Calculated properties

[HSE06] monoclinic Zn₂Sn₃SeSTe₃ (space group Cm, #8): avg. 1NN shell distance (Sn site) = 3.062 Å